- hexagonal diplatinum silicide, (10-10)-oriented surface, 16.9 Å thick film: PBEsol electronic density of states near the Fermi level (within about 0.2 eV) 0.235 states/eV per atom
- tungsten rhenium oxide WRe2O9 [No. 123], substitutional N impurity at the O site (N_O) (site 1 of 4), 5.56% N substitution: PBE electronic density of states near the Fermi level (within about 0.4 eV) 0.170 states/eV per atom
- gray antimony (Sb), (11-20)-oriented surface, 6.6 Å thick film: PBEsol+D3(BJ) EA 4.3 eV
- Cd2AsP3 [C2], neutral As vacancy, 24-atom cell: r²SCAN calculated maximum gap around the Fermi energy 1.019 eV, calculated ε(lowest unoccupied) − ε(highest occupied) 0.000 eV
- CHfNTi [No. 160], (11-20)-oriented surface, 9.5 Å thick film: r²SCAN E_vac − EF 3.2 eV
- GaInPSb [No. 17]: PBE calculated ε(lowest unoccupied) − ε(highest occupied) 0.044 eV
- fcc silver, (001)-oriented surface, 8.1 Å thick film: PBEsol E_vac − EF 4.3 eV; vs experiment: work function = 4.64 eV (fcc, single crystal, (001) face)
- indium gallium antimonide In4GaSb5 [No. 44]: PBEsol E_f -0.1 eV atom⁻¹